Ti3LiO6 (No. 15) by DFT (r2SCAN) -> formation energy per atom -3.14 eV/atom
Zn3Mo2O11Te (No. 12) by r2SCAN+U -> ε∞ 4.34, min ω_opt(Γ) 58 cm⁻¹, frequency of the highest optical mode at the Γ point (LO–TO splitting included) 975 cm⁻¹, average polar-mode frequency ⟨ω⟩ 159 cm⁻¹
Cu2PtSc3(10-11) (No. 164) by DFT (r2SCAN) -> work function 3.20 eV
KSbS2 (No. 15) by DFT (r2SCAN) -> calculated Kane energy EP of the lowest direct interband transition 0.00 eV
Be2TaB2 (No. 139) by the Boltzmann equation for a metal (on r2SCAN's electron-phonon coupling, with PBEsol's spin-orbit correction) -> electron MFP at room temperature (r²SCAN, incl. SOC correction if any) 7.9 nm, intrinsic (phonon-limited) resistivity ρe-ph at room temperature (r²SCAN plus SOC correction, if any) 10.65 μΩ cm, r2SCAN resistivity of a square wire of width 8 nm at room temperature, including any spin-orbit correction 19.5 μΩ cm, electron transport relaxation time τtr at room temperature (Drude model, r2SCAN, incl. any SOC correction) 9.0 fs, maximum-to-minimum directional resistivity ratio 1.11, phonon contribution to the resistivity at room temperature along the best-conducting axis 9.92 μΩ cm
SnIrNp (No. 38) by DFT (r2SCAN) -> theoretical density 14.04 g/cm^3, ΔE vs. competing phases -110 meV per atom, crystal binding energy relative to isolated atoms 5.67 eV/atom, electronic DOS g(EF) 0.69 per eV per atom
K3SbS3 (P213) by DFT (r2SCAN) -> shear modulus 10 GPa, elastic modulus 24 GPa
CuSbS (No. 31) by DFT (r2SCAN) -> volume 19.7 A^3/atom
SnGa4Se7(010) (No. 7) by r2SCAN+rVV10 -> surface formation energy 0.35 J/m^2
Pd(331) (No. 225) by DFT-PBEsol -> surface formation energy 1.96 J/m^2 [experimental value: Pd (fcc, Fm-3m): mean surface energy 2.1 J/m²]
VTi2O4 (No. 43) by Boltzmann equation in r2SCAN+U (remark: without scattering by spins) -> r2SCAN+U Boltzmann-transport phonon thermal conductivity anisotropy factor (highest/lowest direction) at room temperature 1.53, κ_lat along the lowest-conductivity axis (T = 300 K, BTE, r²SCAN+U) 8.41 W/(m·K), average lattice thermal conductivity at room temperature (r2SCAN+U) 10.3 W/(m·K)
CdGaSbTe (Pmn21) by r2SCAN+rVV10 -> volume 31.3 A^3/atom
Sc2WC2 (C2/m) by DFT-PBEsol -> square-wire resistivity ρ (w = 8 nm, T = 300 K) 44.1 μΩ cm
Cr3InMn2Se8 (No. 166) by hybrid DFT (HSE06) -> volume 22.8 A^3/atom
Zr5N6 (No. 12) by isotropic Eliashberg theory in PBEsol -> isotropic Eliashberg Tc 7.6 K
Pb3CdNb2O9 (Cm) by HSE06, on the structure from r2SCAN, of the electrons alone, at long wavelengths -> Δn (HSE06) 0.111, refractive index n (HSE06) 2.274
GaLaTe2 (No. 11) by DFT (r2SCAN) -> bulk modulus K 47 GPa
GaP3O9 (Cc) by DFT (r2SCAN) -> hydrostatic piezoelectric strain constant 1.7 pC/N, maximum shear piezoelectric coefficient 2.3 pC/N, highest piezoelectric coupling k² for thickness-shear vibration 0.4 %
Hf2Ni2P3 (C2/m) by DFT (r2SCAN) -> theoretical density 9.15 g/cm^3, ΔE vs. competing phases 36 meV per atom, crystal binding energy relative to isolated atoms 5.68 eV/atom, electronic DOS g(EF) 0.37 per eV per atom
Ga3Tb (No. 194) by DFT (r2SCAN) -> theoretical density 7.98 g/cm^3, ΔE vs. competing phases -5 meV per atom, electronic DOS g(EF) 0.25 per eV per atom
AuSe4S2Br2(1-10) (No. 2) by r2SCAN+rVV10 -> work function 5.47 eV
Al2SiTe (No. 122), temperature: 300, grain: 50, mass of: Al, mass: 69.7 by Boltzmann equation in r2SCAN, with Al's mass set to 69.7 -> wave-like tunneling fraction of the lattice thermal conductivity at room temperature from the Boltzmann transport equation in r2SCAN with the mass of one element altered 0.71 %, Γ_4ph/Γ_total of heat-carrying phonons at room temperature (r2SCAN, BTE, mass of one element changed) 10.6 %, κ-weighted median phonon MFP at room temperature with mass substitution on one element (Boltzmann transport, r2SCAN meta-GGA) 169.7 nm, a-axis lattice thermal conductivity κ_lat at room temperature with mass substitution on one element (r2SCAN, phonon BTE) 14.49 W/(m·K), r2SCAN lattice thermal conductivity κ_lat in the b direction at room temperature from the Boltzmann transport equation with one element's mass altered 14.49 W/(m·K), c-axis lattice thermal conductivity at room temperature from the Boltzmann transport equation in r2SCAN with the atomic mass of one element altered 13.57 W/(m·K)
BaAs2O6 (No. 162) by PBEsol, with HSE06's band energies -> acoustic phonon contribution to electron resistivity (to the nearest 5%) 0.00 %, momentum relaxation time τm of electrons 14 fs, electron mobility μe along the most favorable axis, from full electron–phonon matrix elements 59 cm² V⁻¹ s⁻¹, magnitude of the Seebeck coefficient at an electron concentration of 10¹⁸ cm⁻³ in that model 360 μV K⁻¹, DOS effective mass m*d of electrons with HSE06 band energies 0.47 m_0, ab-plane electron mobility μe for tetragonal, trigonal or hexagonal symmetry 59 cm² V⁻¹ s⁻¹
Pt2TlSe3 (No. 164) by strained cells' levels (r2SCAN, without spin-orbit coupling) -> electron DP constant 1.3 eV